Simulation summary

When a sheet of CdCl2 (two layers, turned 180°, Cl over Cl) is calculated with HSE06, the conduction band minimum below the vacuum level is 3.93 eV.